Calculated properties

At the HISS level, SrMg2PtGe (I4mm) shows a DOS near EF (about ±0.4 eV) of 0.309 states/eV per atom.
According to r2SCAN meta-GGA, a (101)-oriented Ba4AsP surface (#123) (13.2-Å-thick slab) has a DOS near EF (about ±0.2 eV) of 0.694 states/eV per atom.
At the MS0 level, neutral V_Ag in CaAgF4 (#15) (calculated in a cell of 24 atoms) shows a total magnetization of the cell of 1 μ_B and a highest spin moment of any atom of 0.300 μ_B.
According to DFT (PBEsol), a (001)-oriented MnAl2Ge surface (#63) (11.8-Å-thick slab) has a surface energy γ of 1.65 J/m².
At the r2SCAN meta-GGA level, Be_Au in body-centered cubic gold (1/32 substitution) shows a DOS near EF (about ±0.4 eV) of 0.275 states/eV per atom.
According to mBEEF, Zr_V (15-fold site) in V6Cr7 (#166) (1/24 substitution) has a DOS near EF (about ±0.4 eV) of 1.034 states/eV per atom.
According to WC, La2RhNi3Si4 (#115) has a DOS near EF (about ±0.4 eV) of 0.586 states/eV per atom.
According to vdW-DF2, Hg_Zn (site 1 of 4) in Cd2Zn4S3Se3 (#6) (1/8 substitution) (remark: doubtful: it includes the strain energy of another functional's geometry) has a substitutional energy of 1.78 eV.